With r²SCAN+rVV10, we obtain for the reaction Ru(tmm)(CO)3 → C7H5O3Ru* + H* (by C-H scission; Ru(tmm)(CO)3 = tricarbonyl(trimethylenemethane)ruthenium) at a full inhibitor layer of phenylphosphonic acid (bound by PhPO3H2 → PC6H6O3* + ½ H2; 1.9 per nm²) on bare Ru(0001) slab (1.57 nm² supercell) (remark: the inhibitors move aside, over an unknown barrier) a transition-state Bader charge of the reacting Ru atom of 0.12 e, a transition-state Bader charge of the reacting C atom of -0.34 e and a transition-state Bader charge of the reacting H atom of 0.00 e.
Calculations on the reaction Ru(acac)(CO)2* + H2 → RuH(CO)2* + Hacac on amorphous SiO2 with 4.1 OH per nm², carrying the product of O-H* + Ru(acac)2(CO)2 → O-Ru(acac)(CO)2* + Hacac (1.45 nm² cell) with r²SCAN+rVV10 (remark: one patch of a glass that a learned potential made; the precursor's own reaction is doubtful; the slab has a lower form) yield a transition-state Bader charge of the reacting Ru atom of 1.23 e.
Calculations on the reaction Ru(EtCp)2 → Ru(EtCp)* + EtCp* (Ru(EtCp)2 = bis(ethylcyclopentadienyl)ruthenium) on bare Ir(111) slab (1.02 nm² supercell) with r²SCAN+rVV10 (remark: crowded by its periodic images) yield a transition-state Bader charge of the reacting Ru atom of 0.58 e.
Calculations on the reaction Ru(chd)(CO)2* + H2 → RuH(CO)2(chd·H)* on amorphous MoO3 with 4.1 OH per nm² (a model of molybdenum's native oxide), carrying the product of Ru(chd)(CO)3 → Ru(chd)(CO)2* + CO (1.46 nm² supercell) with r²SCAN+rVV10 (remark: its electronic state is in doubt; one patch of a glass that a learned potential made; the precursor's own reaction is doubtful) yield a transition-state Bader charge of the reacting Ru atom of 0.79 e and a transition-state Bader charge of the reacting C atom of -0.10 e.